{"compound": "RuNi3Co2", "space_group": "P3m1", "method": "PET-OMat-S (machine-learned potential)", "atomic volume [Å³ per atom]": 11.5}
{"compound": "tetragonal Mn5Ga2Al", "space_group": "I4/mmm, No. 139", "method": "rVV10", "remark": "not the ground state", "orbital magnetic moment μL of the most magnetic species [Bohr magnetons]": 0.034, "isotropic Poisson ratio (VRH)": 0.309, "speed of sound (longitudinal, polycrystalline) [km/s]": 5.828, "shear sound speed (polycrystalline) [km/s]": 3.066, "Debye temperature ΘD from the average sound velocity [K]": 435.9}
{"compound": "Ag2CdGeS2Se2", "space_group": "Fmm2", "method": "SevenNet-0 (machine-learned potential)", "atomic volume [Å³ per atom]": 25.6}
{"compound": "orthorhombic CsAuS2", "space_group": "Cmcm, No. 63", "method": "HSE06", "theoretical electronic band gap [eV]": 2.12}
{"compound": "orthorhombic HgZn4S3Se2", "space_group": "Imm2, No. 44", "method": "GGA-PBEsol", "wavenumber of the lowest-lying optical phonon at the Brillouin zone centre (negative if imaginary) [1/cm]": 27.82}
{"compound": "tetragonal ZrNi2SiGe", "space_group": "I4mm, No. 107", "method": "vdW-DF-C09", "mean density of states in a window of roughly ±0.4 eV centred on EF [states/eV per atom]": 0.634}
{"compound": "VS", "space_group": "I41md", "system": "on the lattice of NbS", "method": "HSE06", "theoretical electronic band gap [eV]": 0.00}
{"compound": "Nb2Re2S7Te", "space_group": "Pm", "method": "LDA", "enthalpy of formation [eV per atom]": -1.11}
{"compound": "Mo3Ru3AgAl", "space_group": "Pmm2", "method": "r²SCAN+rVV10", "mean density of states in a window of roughly ±0.2 eV centred on EF [states/eV per atom]": 0.896}
{"compound": "CdSnSeTe", "system": "sheet, +2% biaxial strain in its plane", "method": "LDA", "theoretical Eg (direct) [eV]": 0.524}
{"compound": "cubic TiCo", "space_group": "Pm-3m, No. 221", "system": "under uniaxial strain of -3.6% in the [111] direction", "method": "WC", "remark": "doubtful", "highest spin moment of any atom [Bohr magnetons]": 0.731}
{"compound": "monoclinic Pb3SnSeSTe2", "space_group": "Cm, No. 8", "method": "SevenNet-0 (machine-learned potential)", "ΔE relative to the Pm ordered structure (40% unlike pairs) [meV per atom]": -2.789}